DFT results

CaMgIn2Al in I-4m2 / MACE-MPA-0 (machine-learned potential) / enthalpy of formation: -0.21 eV per atom
Pd8Al in No. 139 / DFT-PBEsol / enthalpy of formation: -0.31 eV per atom
LiAlSe2 in No. 39 / SCAN / enthalpy of formation: -1.20 eV per atom
GaBiS4 in No. 65 / WC / enthalpy of formation: -0.08 eV per atom
Pb2HgS2Te in No. 119 / hybrid DFT (HSE06) (remark: doubtful: it includes the strain energy of another functional's geometry) / enthalpy of formation: -0.22 eV per atom
Cd2Zn3S3Se2 in R-3m / DFT-PBEsol / enthalpy of formation: -0.47 eV per atom
Ta3Au2 in I4/mmm / MACE-MPA-0 (machine-learned potential) / enthalpy of formation: -0.12 eV per atom
Pb2Zn3S2Se3 in No. 44 / PET-OMat-S (machine-learned potential) / enthalpy of formation: -0.55 eV per atom